Q: What does optB88-vdW//rev-vdW-DF2 give for the reaction SiH2Cl2* → SiHCl2* + H* on Si-terminated C54-TiSi2(111) precovered with 1.7 C6H6 per nm² (1.82 nm² cell) (remark: the same calculation in rev-vdW-DF2 missed its lab check on clean surfaces' barriers; it may split as it lands)?
A: The forward activation barrier from the adsorbed reactant is 0.04 eV.

Task: estimate the hybrid DFT (HSE06) result for a near-interface Ge vacancy in SiO2/Ge(001) (3.4 Å from interface 1 into the Ge, bonded to 4 Ge atoms) (remark: one site in one model; one charge is only metastable; a nearby site is lower; a lower state of another sort isn't counted; not converged with the cell's size; this method missed its lab check; includes rebonding).
Answer: vertical trap level E_T − E_V(Ge) for charge +1 → 0 -0.11 eV, reorganization energy in the final charge state, q = +1 → 0 0.12 eV and ΔQ (+1/0) 14.6 amu^½ Å

Task: estimate the TASK on r2SCAN geometries result for Se-doped β-Ga2O3 (C2/m, 4.17% of Ga sites substituted, 1.6×10²¹ cm⁻³) (charge-neutral periodic doping, site bonded to 4 oxygen atoms, cell fixed to the undoped r2SCAN lattice, dopant site symmetry m, no spin-orbit interaction) (remark: not checked against measurements; another form is close in energy, and other methods may prefer it).
Answer: shift due to doping of the lowest-energy majority-spin level arising from the splitting of the valence band maximum (VBM) -0.081 eV, spectral weight carried by the lowest level split from the top of the valence band, for majority spin 10 %, dopant-induced shift ΔE of the second-lowest sublevel of the majority-spin valence-band edge 0.028 eV and spectral weight of the second-lowest majority-spin level derived from the valence-band edge 73 %

Q: What does rev-vdW-DF2 give for the surface reaction SiClN(CH3)2* → N(CH3)2* + SiCl* on the Si termination of HfSi(210) indexed with b < c < a (remark: not checked against measurements)?
A: The reaction energy at infinite separation of the adsorbed species is 0.46 eV.

Task: estimate the r2SCAN+rVV10 on rescaled r2SCAN geometries result for Cl bound to the N vacancy in cubic hafnium nitride [Fm-3m] (remark: not checked against measurements; the small cell strains the interstitial, raising its energy).
Answer: log₁₀ c_v for 50% Cl trapping at 100 °C (c_v in vacancies per host atom) -72.1, log₁₀ c_v for 50% Cl trapping at 400 °C (c_v in vacancies per host atom) -39.7 and log₁₀ c_v for 50% Cl trapping at 800 °C (c_v in vacancies per host atom) -24.7

Q: What does DFT (r2SCAN) give for an O atom (bonded to 1 In, 1 Ga and 2 Zn; 2.89 Å from the defect) at an O vacancy with one H 2.3 Å away (charge -1; as H on metal; the missing O was bonded to 1 Ga and 3 Zn; the metals nearest to the vacant site are Ga at 1.5 Å, Zn at 1.7 Å, Zn at 1.7 Å, Zn at 2.6 Å and In at 3.4 Å) in amorphous InGaZnO_x (In/Ga/Zn molar ratio 1/3/6) (remark: such values missed their lab check; a learned potential made the glass; metals trap two of the electrons, and in HSE06 such forms are almost never as stable as charge +1)?
A: The NQCC C_Q for ¹⁷O is 2.45 MHz and the EFG asymmetry parameter η is 0.88.

Q: What does r2SCAN+rVV10 give for the reaction O-WF5* + MeNH2 → O-WF4(NHMe)* + HF (co-reactant's ligand exchange; following O-H* + WF6 → O-WF5* + HF; the grafted W is bonded to one O of the surface) on (101) face of α-cristobalite (SiO2) bearing 4.9 single silanols (≡Si–OH) per square nanometre (periodic cell with a 1.63 nm² cross section)?
A: The ZPE(TS) − ZPE(adsorbed reactants) is -0.08 eV, the zero-point energy of the transition state relative to that of the isolated reactants is 0.07 eV, the change in zero-point energy upon adsorption, before any reaction is 0.15 eV and the zero-point energy correction to the reaction energy (separated reactants to separated products) is -0.06 eV.

Q: What does r2SCAN+rVV10 give for the reaction H* + H* → H2(g) (recombinative desorption) at two bonded surface atoms (Ga-H and P-H) on otherwise clean GaAs(110) surface (1.35 nm² slab cell) (remark: not checked against measurements)?
A: The energy change of reaction, final state = separated products is 0.51 eV, the ΔE_r to the adsorbed product state, prior to desorption is 0.42 eV and the desorption energy E_des (gaseous product) is 0.08 eV.

Q: What does DFT (r2SCAN) give for magnesium-doped AlP (F-43m) with a dopant concentration of 3.8×10²⁰ atoms/cm³ (1.56% of the aluminum replaced) (periodically repeated neutral dopants, lattice constants fixed at the undoped r2SCAN values, no SOC) (remark: not checked against measurements)?
A: The doping-induced valence band edge shift (aligned at the host cores) is 0.067 eV, the Bloch spectral weight of the VB edge is 84 %, the Mg share of the VB edge is 0.9 %, the ΔE_CBM (doped minus undoped, host cores aligned) is 0.025 eV, the Bloch character retained by the conduction band edge is 99 % and the fraction of the conduction band edge state on magnesium is 0.2 %.

Q: What does rev-vdW-DF2//r2SCAN+rVV10 give for a rearranged form of bare β-Si3N4(0001), after replacing 0.7 N per nm² by 3 Br each (1.50 nm² cell) (remark: a rebuilt layer, which a real surface needn't reach)?
A: The shift of the vacuum level from the unmodified surface, relative to the potential deep in the slab is 0.12 eV.

Q: What does PBEsol at r2SCAN's lattice give for a defect pair of a substitutional silicon impurity at the antimony site and an antimony monovacancy in gallium antimonide (charge +2, Cs symmetry, local vibrational mode: the 2nd highest of 3)?
A: The harmonic vibrational frequency (64-site supercell, single k-point) is 350 cm⁻¹.

Q: What does r2SCAN+rVV10 give for the reaction N-AlMe(OiPr)* + NH2 → N-Al(NH2)(OiPr)* + Me (ligand's substitution by a radical; following N-H* + AlMe2(OiPr) → N-AlMe(OiPr)* + CH4; the grafted Al is bonded to one N and one NH2 of the surface) on AlN(10-10) fully covered by NH2 on the top Al sites and H on the top N sites, one per site (0.93 nm² slab cell) (remark: not checked against measurements)?
A: The E_ads of the unreacted molecule (negative = bound) is -0.41 eV, the E(separated products) − E(separated reactants) is -1.24 eV, the product-complex energy relative to the separated reactants (products adsorbed, not yet desorbed) is -1.47 eV and the desorption energy E_des (gaseous product) is 0.23 eV.